{"compound": "cubic NiAl", "space_group": "Pm-3m", "system": "suspended (110)-oriented film, 1.21 nm in thickness,, thickness: 6 atomic layers, top-side adsorbate: ordered F at 8.6 atoms/nm², temperature: 300 K, transport direction: [001], partitioning: atomic-sphere projection", "method": "r2SCAN", "ballistic conductance projected onto the F adsorbate, normalized to the total [%]": 1.7, "fraction of the ballistic conductance carried by layer 1 from the top (Al/Ni) [%]": 16.5, "fraction of the ballistic conductance carried by layer 2 from the top (Al/Ni) [%]": 15.6, "fraction of the ballistic conductance carried by layer 3 from the top (Al/Ni) [%]": 14.5, "fraction of the ballistic conductance carried by layer 4 from the top (Al/Ni) [%]": 16.1, "fraction of the ballistic conductance carried by layer 5 from the top (Al/Ni) [%]": 16.1}